First-principles data

[DFT-PBEsol] Hf2TiVN [P4/mmm], on the lattice of Hf2TiTaN: electronic DOS in a window of about ±0.2 eV centered on the Fermi energy = 0.901 states/eV per atom, maximum local spin moment = 0.000 μB, isotropically averaged Drude plasma energy = 3.845 eV, Drude plasma frequency for light polarized in the basal plane = 3.831 eV, unscreened plasma frequency along c = 3.872 eV, orientationally averaged ρλ figure of merit = 11.23 10⁻¹⁶ Ω m²
[hybrid DFT (HSE06)] YGaCO [P63mc]: volume per atom = 13.6 Å3/atom
[OFR2] CaInOY2 [P4/mmm]: electronic DOS in a window of about ±0.2 eV centered on the Fermi energy = 0.422 states/eV per atom
[rSCAN] ZrSi2 [P6422]: electronic DOS in a window of about ±0.2 eV centered on the Fermi energy = 0.408 states/eV per atom
[DFT (r2SCAN)] Nb2ScZn [P4/mmm] (remark: without LO-TO splitting): highest-frequency Γ mode without LO–TO splitting = 251 1/cm
[hybrid DFT (HSE06)] CaFH3K2 [Immm]: volume per atom = 19.6 Å3/atom
[DFT (r2SCAN)] CaMoO4 (calcium molybdate) [I4_1/amd]: isotropic shear modulus μ (Hill approximation) = 29.86 GPa, Hill-averaged Young's modulus = 79.66 GPa, elastic stiffness c11 = 154.3 GPa, elastic stiffness c12 = 33.66 GPa, elastic stiffness c13 = 46.36 GPa, elastic stiffness c33 = 159.6 GPa; vs experiment: CaMoO4 (I41/a): Young's modulus 103 GPa; CaMoO4 (powellite, I41/a): shear modulus 39.9 GPa (single crystal, 298 K, isotropic average)
[DFT (LDA)] HgPbS2 [P-4m2], external pressure of 0.5 GPa (remark: without LO-TO splitting): highest-frequency Γ mode without LO–TO splitting = 261 1/cm
[DFT (r2SCAN)] BeS4Zn3 [P-4m2]: enthalpy of formation = -1.03 eV per atom
[BLYP] Cd4SeTe5Zn2 [Cm]: calculated band-gap energy = 0.58 eV
[hybrid DFT (HSE06)] Ni2P2Ti [I4/mmm], at the lattice parameters of ScNi2P2: electronic DOS in a window of about ±0.2 eV centered on the Fermi energy = 0.255 states/eV per atom
[DFT (r2SCAN)] AlAuTi [F-43m], at the lattice parameters of HfAuAl: average nearest-neighbor distance = 2.701 Å, ⟨dNN⟩ (Ti site, 4-fold coordination) = 2.701 Å